Computed values

Within optPBE-vdW, LuScBiTe [P1] is found to have a formation enthalpy of -0.93 eV/atom. Fe6Al3VSi2 [Cmmm] (+1.6% [001] uniaxial strain) was studied in HSE06, where its computed VBM–CBM gap equals 0.00 eV.